Computed values

Formula & Space group & System & Theory & Result & experimental value \\
\hline
cubic perovskite BaZrO$_{3}$ & - & - & DFT (LDA) & ω$_{max}$(Γ) of the simulation cell 818.0 1/cm & - \\
VSiC$_{2}$ & Pmn2$_{1}$ & - & PBEsol+DMFT & computed bandgap energy 0.00 eV & - \\
moissanite-6H (SiC) & - & +2.4% (0001) biaxial strain & PET-OMat-S (machine-learned potential) & Tr(κ$_{L}$)/3 at 300 K 222.8 W/m-K; lattice thermal conductivity perpendicular to the c axis at 300 K 247.3 W/m-K; κ$_{L}$ along the c axis at 300 K 173.9 W/m-K; κ$_{l}$,avg (300 K, no isotope scattering) 243.6 W/m-K & unstrained SiC (6H, P63mc): thermal conductivity = 4.9 W/(cm K) (298 K), thermal conductivity = 4.9 W/(cm K), or 490 W/(m K) (in the basal plane, 298 K), thermal conductivity = 273 W/(m K) (single crystal, along c, 300 K, semi-insulating) \\
K$_{2}$SrOsO$_{6}$ & Fm$\bar{3}$m & - & DFT (r2SCAN) & lowest q = 0 optical phonon frequency ν$_{opt}$ (minus sign if imaginary) -57.04 1/cm; optical anisotropy Δn (n$_{e}$ − n$_{o}$) 0.000 & - \\